When the reaction OctPO3H2 → C8H18O3P* + H* (by O-H scission, opening one of the surface's Si-O bonds; OctPO3H2 = octylphosphonic acid) on amorphous SiO<sub>2</sub> with 4.1 OH/nm² (supercell area of 2.90 nm²) is calculated with r2SCAN+rVV10 (remark: this method missed its lab check on barriers; a lower path may exist; one patch of a glass that a learned potential made; the slab has a lower form), the activation barrier relative to the adsorbed state is 0.66 eV and the transition-state energy relative to the separated reactants is -1.13 eV.
We ran PBEsol ΔSCF on r2SCAN+rVV10 geometries on a surface O atom (bonded to Si, and to Hf of the adsorbate; level with the adsorbate-free surface's top heavy atom) beside the adsorbed product of the step O-H* + HfCl4 → O-HfCl3* + HCl on Si(100)-(2×1) with every dimer capped by one OH and one H, the OH groups aligned on one side of the row (at a coverage of 0.85/nm²) (remark: its lab check passed, but had no case like this; the product may have lower forms) and found that its O 1s XPS binding energy referred to the vacuum level of the surface before adsorption and calibrated to a single measured peak is 535.55 eV.
We ran LAK on r2SCAN geometries on an H on metal at an O vacancy holding two H (charge 0) in InGaZnO<sub>4</sub> quenched into the amorphous state at 3 K ps⁻¹ (remark: such values missed their lab check, which had only other elements; a learned potential made the glass; some sites include a lasting rearrangement of the glass) and found that its site-averaged ²H NMR quadrupolar coupling magnitude C_Q (14 sites) is 0.065 MHz, its ²H C_Q magnitude (min. of 14 sites) is 0.042 MHz, its largest absolute ²H quadrupole coupling constant C_Q among 14 sites is 0.089 MHz and its 1σ dispersion in the magnitude of C_Q (e²qQ/h) for ²H over 14 sites is 0.013 MHz.
When the reaction NH3* → NH2* + H* on Ru(0001) precovered with 1.3 dmpd per nm² (1.59 nm² cell, dmpd: 2,4-dimethylpentadienyl) is calculated with RPBE//rev-vdW-DF2 (remark: any barrier to entering the layer is left out), the E<sub>TS</sub> relative to the gas-phase reactant is 0.88 eV.
When a substitutional Ca impurity at the Hf site (Ca<sub>Hf</sub>) in monoclinic HfO<sub>2</sub> (q = -2, defect density 1×10²⁰ cm⁻³, without phonon-carrier scattering, orientational average) is calculated with HSE06 (partly with r2SCAN force constants) + T-matrix and Boltzmann transport (remark: the same calculation in r2SCAN missed its lab check on dopants that give free carriers; the host's anharmonic force constants fit less well than usual), the κ<sub>lat</sub> at 300 K with the defects modeled as pure mass disorder is 12.3 W/mK.
We ran r2SCAN+rVV10 on the reaction SnH4(g) → SnH3* + H* (dissociative adsorption) at neighbouring atoms of two dimers in one row (bare Ge and bare Ge) on clean silicon (001) surface with a 2×1 reconstruction (surface supercell of 2.36 nm²) and found that its R(Sn-Ge) in the transition-state geometry, new bond is 3.18 Å, its R(H-Ge) in the transition-state geometry, new bond is 1.74 Å, its TS bond length of the Sn–H bond that is cleaved is 1.93 Å and its lower bound on the size of the imaginary frequency along the reaction coordinate at the TS is 59 cm⁻¹.
We ran r2SCAN on r2SCAN+rVV10 geometries on a vacuum-separated ZrO<sub>2</sub> (110) slab containing 8 cation planes and constructed from the non-centrosymmetric orthorhombic structure (space group Pca2_1) (c as the polar axis, uptake of 4 H<sub>2</sub>O per surface in a 37 Å² cell) (remark: the same calculation in r2SCAN+rVV10 missed its lab check) and found that its surface energy (mean of both faces, relative to the crystal and free H2O at 0 K) is -0.66 J/m² and its total-energy change on adsorption per H<sub>2</sub>O added to the pristine slab (negative if stabilizing) is -1.341 eV.
We ran HSE06-D3(BJ)//r2SCAN+rVV10 on the reaction [C4H9O3P]H* + MoOCl4 → [C4H9O3P]MoOCl3* + HCl at a full inhibitor layer of butylphosphonic acid (bound by BuPO3H2 + OH* → PC4H10O3* + H2O; 5.4 per nm²) on amorphous Al<sub>2</sub>O<sub>3</sub> with 7.2 OH/nm² (supercell area of 1.11 nm²) (remark: not checked against measurements; from a constrained structure, not a true saddle; one patch of a glass that a learned potential made; the reference layer relaxed to a lower form; the slab has a lower form; the true top may be higher) and found that its transition-state energy relative to the separated reactants is 1.00 eV and its activation barrier relative to the adsorbed state is 1.58 eV.
When an O atom (in CO; bonded to C) of reacted Mo(CO)6 (split into C5MoO5 (on Mo and O) and CO (on Mo)) on p(2×1)-O/Mo(110) (0.5 ML, threefold hollow) (at a coverage of 0.89/nm²) is calculated with r2SCAN ΔSCF on r2SCAN+rVV10 geometries (remark: its lab check passed, but had no case like this; other products may be lower), the O 1s core-level binding energy relative to E<sub>F</sub> (calibrated against one experimental peak) is 531.38 eV.